Simulation summary

Q: What does r²SCAN give for hexagonal Mn₅Si₃?
A: The bulk elastic modulus is 147 GPa.

Q: What does diffusion Monte Carlo on cohesion (with LDA's fixed nodes, against r2SCAN) give for double perovskite Sr₂YSbO₆?
A: The diffusion Monte Carlo correction to the cohesive energy is 0.10 eV per atom.

Q: What does HSE06 give for AlPO4 in Pna21?
A: The computed minimum direct band gap is 7.53 eV.

Q: What does r²SCAN give for YInN₂ in Pna2₁?
A: The net magnetization is 0.0 μ_B/atom.

Q: What does r2SCAN+rVV10 give for InNbRuS₅ in P1?
A: The net magnetization is 0.0 μ_B/atom.

Q: What does r2SCAN+DMFT at 600 K with a fixed double counting give for Nb₄V₃Mn₁₁ in P4/mmm?
A: The magnetic-ion contribution to the states at the poorer edge of the DMFT gap (0 if there is no gap or a wide band sets it) is 0.00 %.

Task: estimate the r²SCAN result for Ca₃MoO₅ in C2/m.
Answer: ΔHf -2.9 eV per atom

Q: What does r²SCAN give for the (113) surface of Ni4PdPt in P4/mmm?
A: The surface energy per unit area is 1.7 J/m2.

Task: estimate the HSE06 result for Bi₂Mn₂O₃Se₂ in I4/mmm.
Answer: computed VBM–CBM gap 0.7 eV

Task: estimate the r2SCAN+rVV10 result for a (100) slab of As₂Se₂S in C2/m.
Answer: IP 5.4 eV

Measurements on TiO2 (rutile, P42/mnm) find a density of 4.26 g/cm³ (specific gravity). Measurements on TiO2 (tetragonal) find a cohesive energy of 1905 kJ/mol, or 6.581 eV per atom (atomization energy at 0 K).
Task: estimate the r²SCAN result for TiO₂ in Pn3̄m.
Answer: mass per unit volume 3.55 g/cc, formation energy ΔEcp relative to the most competing phases 222 meV atom⁻¹ and atomisation energy per atom 6.56 eV per atom

Q: What does r²SCAN give for SrC₂ in P2/c?
A: The bulk elastic modulus is 64 GPa.

Q: What does r2SCAN+rVV10 give for Cu₆InP₃ in Pmm2?
A: The mass per unit volume is 6.44 g/cc, the formation energy ΔEcp relative to the most competing phases is 81 meV atom⁻¹, the atomisation energy per atom is 3.87 eV per atom and the DOS at the Fermi level is 0.34 per eV per atom.

Task: estimate the r²SCAN result for BaTi₅Al₃ in P2₁/m.
Answer: cell volume per atom 22 Å³ per atom

Task: estimate the r2SCAN+U result for NiO(OH) in Cm.
Answer: G 51 GPa and tensile modulus 133 GPa

Q: What does HSE06 give for Te₂Se₄ in C2/m?
A: The computed minimum direct band gap is 1.27 eV.

Task: estimate the r²SCAN result for SrAu₄S₃ in I4/m.
Answer: net magnetization 0.0 μ_B/atom

Task: estimate the r²SCAN result for Ba₃IrO₆ in R3̄.
Answer: highest magnetic moment on any atom 1.17 Bohr magnetons, net magnetization 0.00 T and energy of the lowest non-ferromagnetic order relative to the ferromagnetic state -36.1 meV per magnetic atom

Q: What does r²SCAN give for Hf₂Mo₂N in P4/nmm (remark: the magnetic order is undecided)?
A: The highest magnetic moment on any atom is 0.21 Bohr magnetons, the net magnetization is 0.00 T, the spin polarization ratio at the Fermi energy (absolute value) is 0.00 % and the energy of the lowest non-ferromagnetic order relative to the ferromagnetic state is -2 meV per magnetic atom.

Q: What does HSE06, with r2SCAN's spin-orbit correction give for HgCd₄S₅ in I4̄ (light: lamp, lifetime: 1, gap: HSE06, bands: semilocal)?
A: The computed band-gap energy (Eg) in the PV cell is 1.76 eV.

Task: estimate the r²SCAN result for a (11̄2) slab of HfZr₃O₈ in P1̄.
Answer: surface energy per unit area 1.4 J/m2

Q: What does r²SCAN give for LuCu₇O₁₂ in Im3̄?
A: The computed minimum direct band gap is 0.65 eV.

Q: What does r2SCAN+rVV10 give for FeGa2S5 in Pmn21?
A: The cell volume per atom is 20 Å³ per atom.

Task: estimate the r2SCAN+DMFT at 600 K result for Na₂NiScO₄ in P1̄ (double counting: following, bands: r2scan, kelvin: 600).
Answer: magnetic-ion contribution to the states at the poorer edge of that gap 46 %

Q: What does r2SCAN+U give for K₄Fe₁₂O₁₉(OH)₂ in C2/m?
A: The net magnetization is 0.0 μ_B/atom.

Q: What does PET-MAD, harmonic, on a structure that the potential relaxed and DFT didn't give for CaAuGaO₄ in P2₁/c?
A: The minimum optical mode frequency at Γ from a machine-learning force field (MLFF, imaginary modes negative) is 73 cm-1, the highest Γ-point phonon frequency without LO-TO splitting (machine-learning potential) is 682 cm-1, the lowest vibrational wavenumber among modes that double the unit cell (machine-learned force field, negative when imaginary) is 48 cm-1, the imaginary soft-mode frequency from an ML potential (most negative value, 0 if none) is 0 cm-1, the maximum phonon frequency (machine-learning potential) is 687 cm-1 and the average phonon frequency from a machine-learning interatomic potential is 344 cm-1.

Task: estimate the r²SCAN result for CaRu2O5 in Cmc21.
Answer: highest magnetic moment on any atom 0.88 Bohr magnetons, net magnetization 0.00 T and energy of the lowest non-ferromagnetic order relative to the ferromagnetic state -49 meV per magnetic atom

In experiments on Si3N4 (amorphous), the band gap is 5.0 eV (298 K).
Q: What does r²SCAN give for Si₃N₄ in Pnma?
A: The computed VBM–CBM gap is 4.3 eV.

Task: estimate the the RPA on formation and cohesion (on r2SCAN's orbitals) result for SrHfAs₂ in R3̄m (remark: from grey As).
Answer: RPA formation energy -1.22 eV per atom

Q: What does r²SCAN give for Sr3Au2O4 in P-1?
A: The mass per unit volume is 6.71 g/cc, the formation energy ΔEcp relative to the most competing phases is 202 meV atom⁻¹ and the atomisation energy per atom is 4.52 eV per atom.

Task: estimate the r2SCAN+rVV10 result for Sr₂CaPbO in P4/mmm.
Answer: G 43 GPa and tensile modulus 101 GPa

Task: estimate the r2SCAN+U result for CsCr₃O₈ in P3̄ (remark: the magnetic order is undecided).
Answer: highest magnetic moment on any atom 2.32 Bohr magnetons, net magnetization 0.18 T and energy of the lowest non-ferromagnetic order relative to the ferromagnetic state 0.0 meV per magnetic atom